Simulation summary

Calculations on the (001) face of rock salt ScAs [Fm$\bar{3}$m, cubic] (10.8 Å film) with HSE06 yield a mean density of states in a window of roughly ±0.2 eV centred on E$_F$ of 0.051 states/eV per atom. Calculations on Ga substituting for Al in ScNiAl [P31m] (1 in 9) with TM (remark: doubtful: it includes the strain energy of another functional's geometry) yield a substitution energy of -0.25 eV. With PET-OMAD-S (machine-learned potential), we obtain for V$_{S}$ (q = 0) (site 2 of 4) in Sn$_3$PbS$_4$ [Pm, monoclinic] (32-atom cell, from the pure elements) (remark: doubtful: it includes the strain energy of another functional's geometry) a defect formation energy of 2.01 eV. Calculations on the (100) face of GaRhSr [P4/nmm, tetragonal] (8.7 Å film) with optB88-vdW yield a theoretical bandgap of 0.00 eV. With HSE06, we obtain for the (100) face of AuPt$_2$ [I4/mmm, tetragonal] (4.2 Å film) (remark: doubtful: it includes the strain energy of another functional's geometry) a specific surface energy of 1.72 J m-2. With r2SCAN, we obtain for TaZr$_2$Ge$_6$ [C222, orthorhombic] a mean density of states in a window of roughly ±0.4 eV centred on E$_F$ of 0.303 states/eV per atom and an enthalpy of mixing ΔH$_{mix}$ from the P6222 end members ZrGe$_2$ and TaGe$_2$ of -9.403 meV per atom. Calculations on the (010) surface of Ca3Mg2In2 [Immm] (10.0 Å film) with r2SCAN yield an average nearest-neighbour interatomic distance of 3.115 Å, a film thickness measured between the outermost atomic centers of 8.218 Å and a minimum atomic pair distance r$_{min}$ of 2.849 Å. With HSE06, we obtain for Cu$_6$La$_2$Sr [P6/mmm, hexagonal] a mean density of states in a window of roughly ±0.4 eV centred on E$_F$ of 0.504 states/eV per atom.